Calculated properties

α-Al₂O₃ (space group R3̄c), chlorine-on-oxygen substitution next to a magnesium-on-aluminum substitution (Cl_O–Mg_Al), charge 0, atom: Cl with 3 Al at 2.12 to 2.24 Å, 1 Mg at 2.29 Å and 5 O at 2.70 to 2.71 Å, part of the defect; r2SCAN ΔSCF (remark: such values missed their lab check, which had only other elements); Cl 2p core-level binding energy shift relative to substitutional Cl on the O site in charge state +1 -0.67 eV; initial-state term of ΔEB(Cl 2p) (reference: Cl on the O site, defect charge +1) -0.74 eV; final-state relaxation contribution to the Cl 2p BE shift (reference: Cl on the O sublattice at charge +1) 0.07 eV
2H-MoS2 (space group P63/mmc), Cl on S's site next to Ta on Mo's site, 2H polytype, at the measured lattice, charge 0, atom: Cl with 2 Mo at 2.47 Å, 1 Ta at 2.50 Å and 5 S at 3.17 to 3.19 Å, part of the defect; r2SCAN ΔSCF (remark: such values missed their lab check, which had only other elements); Cl 2p core-level binding energy shift relative to substitutional Cl on the S site in charge state +1 -0.42 eV; initial-state term of ΔEB(Cl 2p) (reference: Cl on the S site, defect charge +1) -0.51 eV; final-state relaxation contribution to the Cl 2p BE shift (reference: Cl on the S sublattice at charge +1) 0.09 eV